Calculated properties

Task: estimate the RPA@r2SCAN result for zirconia (ZrO2) (Pbcn).
Answer: energy of formation -3.65 eV/atom
Experiment gives ZrO2 (monoclinic, P21/c) a formation enthalpy of -259 kcal/mol (298 K).

Task: estimate the PET-OMat-S (machine-learned potential) result for Ti3Co3Cu4 (P3m1).
Answer: energy of formation 0.12 eV/atom

Task: estimate the r²SCAN result for YNiZn4 (F-43m).
Answer: energy of formation -0.20 eV/atom

Task: estimate the r²SCAN result for CoCu3C6N6 (P-31m).
Answer: energy of formation 0.23 eV/atom

Task: estimate the r2SCAN+D3(BJ) result for WZrS4 (Cmm2).
Answer: energy of formation -1.19 eV/atom

Q: What does vdW-DF2 give for CoNi2 (C2/m) (remark: doubtful: it includes the strain energy of another functional's geometry)?
A: The energy of formation is 0.09 eV/atom.

Task: estimate the mBEEF result for MgLaNi2Sb2 (P-3m1).
Answer: energy of formation -0.74 eV/atom

Task: estimate the r2SCAN+D3(BJ) result for HfZrSn2Se8 (P-1).
Answer: energy of formation -0.94 eV/atom

Q: What does r²SCAN give for Cu2MoSe4 (I-42m) (remark: doubtful: it includes the strain energy of another functional's geometry)?
A: The energy of formation is -0.43 eV/atom.

Q: What does PET-OMat-S (machine-learned potential) give for Ni2CuSn (P4/mmm)?
A: The energy of formation is -0.12 eV/atom.

Q: What does optPBE-vdW give for Mg2Hf2Sc (I4/mmm)?
A: The energy of formation is 0.05 eV/atom.

Q: What does GGA-PBEsol give for Na3K3Zn2NiO6 (P31m)?
A: The energy of formation is -0.91 eV/atom.

Task: estimate the WC result for Ta2MoGa2 (P4/mbm) (remark: doubtful: it includes the strain energy of another functional's geometry).
Answer: energy of formation -0.20 eV/atom

Q: What does OFR2 give for AgMnTe2 (R3m) (remark: not the ground state; doubtful: it includes the strain energy of another functional's geometry)?
A: The energy of formation is -0.17 eV/atom.

Task: estimate the HSE result for Ca3Ag2Sn2As4 (P-3m1) (remark: doubtful: it includes the strain energy of another functional's geometry).
Answer: energy of formation -0.66 eV/atom

Q: What does RPA@r2SCAN give for MnBGe (P2_1/m)?
A: The energy of formation is -0.08 eV/atom.

Q: What does HSE give for Li6AsP (P-6m2)?
A: The energy of formation is -0.79 eV/atom.

Task: estimate the PBEsol+D3 result for BaHgBi (P6_3/mmc) (remark: doubtful: it includes the strain energy of another functional's geometry).
Answer: energy of formation -0.63 eV/atom

Task: estimate the HSE result for TaRu4NiAl2 (R-3m) (remark: doubtful: it includes the strain energy of another functional's geometry).
Answer: energy of formation -0.63 eV/atom

Q: What does mBEEF give for ScHf3C2O2 (P3m1)?
A: The energy of formation is -1.90 eV/atom.

Q: What does rVV10 give for C18H10F2N2Se4 (P-1)?
A: The energy of formation is -0.09 eV/atom.

Q: What does MACE-MPA-0 (machine-learned potential) give for In4SnSb2Se (I-42m)?
A: The energy of formation is -0.18 eV/atom.

Task: estimate the r2SCAN-L result for Sn6Ge7Si3 (Pm) (remark: doubtful: it includes the strain energy of another functional's geometry).
Answer: energy of formation 0.11 eV/atom

Task: estimate the GGA-PBEsol result for TiSiC2 (P-4m2).
Answer: energy of formation -0.04 eV/atom